DFT results

[r2SCAN+rVV10] NpAuLiTe3 in #63: size of the spin moment per neptunium atom with spin-orbit interaction included = 3.41 μ_B
[r2SCAN+rVV10] Np2KRb3Te6 in #12: largest local spin moment inside an integration sphere = 3.27 μ_B
[r2SCAN meta-GGA] TaCuBa2O6 in #225: B/G = 1.73, speed of longitudinal sound waves = 5.87 km s⁻¹, transverse sound velocity = 3.35 km s⁻¹, average elastic wave velocity v_m = 3.73 km s⁻¹, T_Debye = 470 K, κ_ph,min = 1.3 W/mK
[r2SCAN meta-GGA] Y5In3 in P63/mcm: ħω_p = 1.63 eV, Fermi velocity v_F (rms) = 1.53 ×10⁵ m/s, ρλ = 33.1 ×10⁻¹⁶ Ω m², minimum unscreened plasma frequency = 1.62 eV, largest intraband plasma frequency = 1.65 eV, resistivity scaling figure of merit ρλ for the best axis = 30.6 ×10⁻¹⁶ Ω m²
[r2SCAN+rVV10] ordered AgI0.5Cl0.5 in #122: energy above the convex hull = 58 meV per atom, cohesive energy per atom = 2.69 eV per atom, ρ = 5.24 g/cc, SOC-corrected formation energy = -0.403 eV per atom
[r2SCAN meta-GGA] PuLi3Se3 in #148: average Bader volume per Li atom = 3.9 Å^3, average Bader volume per Pu atom = 21.7 Å^3, average Bader volume per Se atom = 42.3 Å^3
[r2SCAN meta-GGA] Ir2Ca3B in #15: Bader partial charge averaged over Ca sites = 1.34 e, Bader partial charge averaged over Ir sites = -1.96 e, Bader partial charge averaged over B sites = -0.09 e
[r2SCAN+U shifted to the HSE06 gap] NiV2O10Se2 in #2: photon energy hν at the 1 per micron onset of direct absorption = 3.44 eV, calculated energy difference ΔE (absorption onset minus band gap) = 0.22 eV, photon energy hν at the 10 per micron onset of direct absorption = 3.51 eV, direct contribution to the absorption coefficient at 589 nm = 0.00 per μm, maximum theoretical PV efficiency for a 0.5-micrometer-thick absorber (direct absorption only) = 1.4 %
[r2SCAN meta-GGA] Li8CeO6 in R-3: second-order elastic constant C15 = -19.2 GPa
[r2SCAN meta-GGA] Zn15Ni2Ca2 in #166: real part of the dielectric constant at a wavelength of 633 nm = -12, imaginary part of the dielectric function at 633 nm = 22
[r2SCAN meta-GGA] SnAlY2 in #38: interband part of Im ε(ω) at a photon energy of 3 eV = 12, interband part of Im ε(ω) at a photon energy of 5 eV = 12
[r2SCAN meta-GGA] ZnAuYCa in #216: average Bader volume per Ca atom = 13.6 Å^3, average Bader volume per Y atom = 17.2 Å^3, average Bader volume per Au atom = 34.5 Å^3, average Bader volume per Zn atom = 26.6 Å^3
[r2SCAN+rVV10] CuAs4S3Cl in #57: Bader partial charge averaged over Cu sites = 0.62 e, Bader partial charge averaged over As sites = 0.46 e, Bader partial charge averaged over S sites = -0.60 e, Bader partial charge averaged over Cl sites = -0.66 e
[r2SCAN meta-GGA] ordered ScGa0.25Al0.75 in #166 (remark: metallic, and in good metals electrons carry most of the heat): B/G = 1.87, speed of longitudinal sound waves = 6.23 km s⁻¹, transverse sound velocity = 3.48 km s⁻¹, average elastic wave velocity v_m = 3.88 km s⁻¹, T_Debye = 432 K, κ_ph,min = 1.0 W/mK
[r2SCAN+U] MnSeO4·H2O in #15: V_zz at the Mn nucleus = 3.77 ×10²¹ V/m², Mn quadrupolar asymmetry parameter η_Q = 0.26, abs(C_Q) for Mn = 30.1 MHz, frequency of the uppermost Mn NQR line = 8.91 MHz, V_zz at the H nucleus = 3.17 ×10²¹ V/m², H quadrupolar asymmetry parameter η_Q = 0.09
[r2SCAN meta-GGA] SnNiBa in #12: shear modulus = 20.0 GPa, tensile modulus = 49.3 GPa, negative ratio of transverse to axial strain = 0.23, ρ = 6.22 g/cc, hydrostatic bulk modulus = 26.3 GPa, universal anisotropy index (5G_V/G_R + K_V/K_R − 6) = 1.9